Simulation summary

the reaction Ir(EtCp)(cod)* → Ir(cod)* + (EtCp)* on Ir(211) precovered with 5.5 H per nm² (1.82 nm² cell, cod: 1,5-cyclooctadiene) was studied in harmonic transition-state theory on rev-vdW-DF2 (remark: this method missed its lab check on clean surfaces' barriers; the barrier may be far too high, as the path may not begin at the reactant's lowest pose; any barrier to entering the layer is left out; DFT didn't follow the whole path; may be too fast, as any rise to the separated fragments isn't counted), where its log10 of the reaction probability per collision from the gas (300 °C, if the layer doesn't block it) equals -0.7.
Within harmonic transition-state theory on optB88-vdW//rev-vdW-DF2, the reaction O2* → 2 O* on Rh(211) precovered with 1.7 hfac per nm² (1.78 nm² cell, hfac: hexafluoroacetylacetonate) (remark: the same calculation in rev-vdW-DF2 missed its lab check on clean surfaces' barriers; the layer has a lower arrangement that the search missed; the search may have missed a lower arrangement of the layer; any barrier to entering the layer is left out) is found to have a log10 of the reaction probability per collision from the gas (300 °C, if the layer doesn't block it) of 0.0.
CH3OH* → CH2OH* + H* on Mo(110) already carrying 1.7 × 10¹⁴ C6H6/cm² (1.75 nm² cell) was studied in harmonic transition-state theory on optB88-vdW//rev-vdW-DF2 (remark: the same calculation in rev-vdW-DF2 missed its lab check on clean surfaces' barriers; any barrier to entering the layer is left out), where its log10 of the reaction probability per collision from the gas (300 °C, if the layer doesn't block it) equals -2.8.
Within harmonic transition-state theory on RPBE//rev-vdW-DF2, N2H4* → NH2NH* + H*, Ru(10-15), 2.4 Me-amd nm⁻² precoverage (1.69 nm² cell, Me-amd: N,N'-dimethylacetamidinate) (remark: the barrier may be too high, as the path starts above the reactants' lowest state; any barrier to entering the layer is left out) is found to have a log10 of the reaction probability per collision from the gas (300 °C, if the layer doesn't block it) of -9.8.